SnZnSe2 in I4/mcm, #140
functional: PET-OMAD-S (machine-learned potential)
remark: doubtful
volume per atom: 21 Å³/atom

CdBeSeTe in P3m1, #156
functional: PET-OMat-S (machine-learned potential)
E_form: -0.5 eV atom⁻¹